DFT results

interstitial O in amorphous InGaZnO4, at a site where it rests at charge 0 as a peroxide ion, with O bonded to Ga at 1.91 Å, Ga at 2.08 Å, and O bonded to Zn at 2.00 Å, In at 2.17 Å, Fermi level at the conduction band minimum, against ½O2 by HISS (remark: a learned potential made the glass; not checked against measurements, and a related check on crystals missed; a single hole may be bound too weakly; one site in one model; a lower form of another sort isn't counted) => defect formation energy E^f[X^q] for q = -1 0.21 eV
CHOH adsorbed on Ru(0001) with an O precoverage of 3.9 nm⁻², slab area 1.02 × 10⁻¹⁴ cm² per cell by RPBE//rev-vdW-DF2 (remark: the same calculation in rev-vdW-DF2 missed its lab check on clean surfaces) => formation energy (gas-phase references: CH4, H2O, H2) 2.01 eV
CHCHCCH adsorbed on Rh(111) by RPBE//rev-vdW-DF2 (remark: the same calculation in rev-vdW-DF2 missed its lab check) => formation energy relative to CH4(g) and H2(g) 5.34 eV
Al(acac) adsorbed on Mo(321), acac: acetylacetonate by rev-vdW-DF2 (remark: this method missed its lab check) => E_form using solid Al and CH4, H2O and H2 gases as references 0.77 eV